Calculated properties

compound, symmetry, case, functional, polycrystalline shear modulus in the Voigt-Reuss-Hill approximation [GPa], VRH Young's modulus [GPa], E_strained − E_unstrained [meV/atom], mean in-plane normal stress in the tension-positive convention [GPa], Voigt-Reuss-Hill Poisson ratio ν_VRH, experiment
β-cristobalite SiO2, I-42d, -4.5% biaxial strain in the (110) plane, DFT (PBEsol), 24.84, 57.82, 16.49, -3.857, 0.164, "unstrained SiO2 (amorphous): Poisson's ratio 0.17 (glass); unstrained SiO2 (amorphous, fused quartz): shear modulus 31 GPa (293 K), Young's modulus 70 GPa"